First-principles data

Calculations on a surface Hf atom (bonded to 3 O and 3 F, and to N of the adsorbate; 2.7 Å below the adsorbate-free surface's top heavy atom) beside intact adsorbed NH3 on amorphous HfO2 with 6.7 F atoms/nm² (coverage 0.84 per nm²) with r²SCAN on r²SCAN+rVV10 geometries (remark: one small patch, and a learned potential made the glass; the surface is metastable, as it has a lower form; a bond of the surface opens) yield a Bader charge of Hf (ground state) of 2.67 e and a Bader charge of Hf (with the core hole, counting its charge) of 2.84 e.